Calculated properties

r²SCAN+U+rVV10 predicts that MoSbCl8 (P2) has a magnetization M of 0.00 Bohr magnetons per atom.

r²SCAN+rVV10 predicts that NaNi2GeO6 (P1) (remark: the magnetic order is undecided) has a magnetization M of 0.00 Bohr magnetons per atom.

PBE predicts that YTaWB6 (P6mm) has a magnetization M of 0.00 Bohr magnetons per atom.

r²SCAN+rVV10 predicts that BiAsPoS2 (P21/c) has a magnetization M of 0.00 Bohr magnetons per atom.

r²SCAN+rVV10 gives KLi2WO3F3 (P3) a magnetization M of 0.00 Bohr magnetons per atom.

PBE predicts that Co2MnSn (Fm-3m) has a magnetization M of 1.26 Bohr magnetons per atom. Experimentally, it has a saturation moment per atom of 1.24 μB (low temperature compared to Tc, SQUID magnetometry).

r2SCAN predicts that Th2PtSi3 (C2221) has a magnetization M of 0.00 Bohr magnetons per atom.

r²SCAN+rVV10 predicts that SbTeCl (P3m1) has a magnetization M of 0.00 Bohr magnetons per atom.

r2SCAN predicts that MgZrN2 (P4/mmm) has a magnetization M of 0.00 Bohr magnetons per atom.

r2SCAN gives RbInMo2O8 (P-3m1) a magnetization M of 0.00 Bohr magnetons per atom.

PBE gives KLaS2 (R-3m) a magnetization M of 0.00 Bohr magnetons per atom.

r²SCAN+U gives LiCoSO3F3 (P-1) a magnetization M of 0.00 Bohr magnetons per atom.